Simulation summary

At the r2SCAN+U level, Ag2MnF8 (space group C2/m) shows a B/G of 3.30, a longitudinal elastic wave velocity (v_l) of 3.72 km s⁻¹, a shear-wave speed c_s of 1.73 km s⁻¹, an average elastic wave velocity v_m of 1.94 km s⁻¹, a T_D of 245 K and an amorphous limit of the lattice thermal conductivity of 0.72 W/(m·K).